According to hybrid DFT (HSE06), Mg2SiSe4 (Pnma) has a magnetic moment of 0.00 μB per atom.
According to DFT (r2SCAN), orthorhombic zinc monoantimonide has a magnetic moment of 0.00 μB per atom.
At the DFT (r2SCAN) level, Nb2CuAl3 (P4332, No. 212) shows a magnetic moment of 0.00 μB per atom.
At the DFT (r2SCAN) level, Sc3P2S (Immm, No. 71) shows a magnetic moment of 0.00 μB per atom.
At the DFT (r2SCAN) level, lithium hydroxide (LiOH) (P4/nmm, No. 129) shows a magnetic moment of 0.00 μB per atom.
According to DFT (r2SCAN), MgPt7 (Fm-3m) has a magnetic moment of 0.00 μB per atom.
According to r2SCAN+rVV10, Mg3MnSe4 (P-43m, No. 215) has a magnetic moment of 0.00 μB per atom.
According to r2SCAN+U, MnAlGeO5 (Pnnm, No. 58) has a magnetic moment of 0.00 μB per atom.